First-principles data

Crystal & Space group & System & Method & Remark & Isotropic ⁹¹Zr hyperfine coupling a [MHz] \\
\hline
monoclinic zirconia & - & pair made of an O vacancy defect and a Sc-on-Zr substitution (Vac_{O}–Sc_{Zr}), charge +2, spin 1/2, on the O site with 3 Zr at a mean 2.09 Å, about C1 symmetry, nucleus: Zr with 6 O at 2.03 to 2.26 Å, 3.61 Å from the atom with the most spin & DD-PBE0 on HSE06 geometries & the isotropic part is numerically unsure by about 3 MHz; the isotropic part lacks core polarization & 1.68 \\
monoclinic HfO2 & P21/c & S on O's site next to Zr on Hf's site, charge -1, spin 1/2, on the O site with 3 Hf at a mean 2.08 Å, about C1 symmetry, nucleus: Zr with 6 O at 2.18 to 2.28 Å and 1 S at 2.40 Å, part of the defect and with the most spin & r2SCAN on HSE06 geometries & hardly checked against measurements for such a metal; much of the isotropic part may be the PAW potential's error; the isotropic part is numerically unsure by about 3 MHz; the orbital term is left out, and may be large; the isotropic part lacks core polarization; in a test radical the isotropic part was over 25% off the all-electron value & 65.9 \\
ordered Hf0.5Zr0.5O2 & Pc & W-on-Hf substitution (W_{Hf}), polar orthorhombic phase, Hf and Zr in alternate (001) planes, charge -2, spin 1, about C1 symmetry, nucleus: Zr with 7 O at 2.06 to 2.33 Å and 1 W at 2.87 Å, 2.87 Å from the atom with the most spin & PBEsol on HSE06 geometries & hardly checked against measurements for such a metal; this charge is never the stable one; the isotropic part is numerically unsure by about 3 MHz; the isotropic part lacks core polarization & 1.89 \\
ZrSiO4 & I41/amd & vacancy of O next to a vacancy of O, charge -3, spin 1/2, about C1 symmetry, nucleus: Zr with 6 O at 2.20 to 2.68 Å and 1 Zr at 3.09 Å, with the most spin & DFT-HSE06 & hardly checked against measurements for such a metal; much of the isotropic part may be the PAW potential's error; the isotropic part is numerically unsure by about 3 MHz; the orbital term is left out, and may be large; the isotropic part lacks core polarization & 76.4 \\
alpha-alumina & R-3c & pair made of a Zr-on-Al substitution and a Ga-on-Al substitution (Zr_{Al}–Ga_{Al}), charge 0, spin 1/2, about C1 symmetry, nucleus: Zr with 6 O at 2.00 to 2.19 Å, part of the defect and with the most spin & DD-PBE0 on HSE06 geometries & hardly checked against measurements for such a metal; this charge is never the stable one; much of the isotropic part may be the PAW potential's error; the isotropic part is numerically unsure by about 3 MHz; the orbital term is left out, and may be large; the isotropic part lacks core polarization & 158 \\
w-aluminum nitride & - & pair made of a N vacancy defect and a Zr-on-Al substitution (Vac_{N}–Zr_{Al}), charge -1, spin 1/2, about Cs symmetry, nucleus: Zr with 4 N at 2.12 to 2.86 Å, part of the defect and with the most spin & PBEsol on HSE06 geometries & hardly checked against measurements for such a metal; much of the isotropic part may be the PAW potential's error; the isotropic part is numerically unsure by about 3 MHz; the orbital term is left out, and may be large; the isotropic part lacks core polarization & -2.50 \\